rhombohedral BaTiO₃, fluorine in an interstitial position (Fᵢ) by HSE06 (remark: the guest may have taken a host atom's site) => closest fluorine–titanium distance, charge state +2 2.10 Å